{"formula": "MgCdSi2As4", "sg": "I-4", "xc": "r2SCAN meta-GGA", "shear modulus [GPa]": 34, "Young's modulus [GPa]": 86}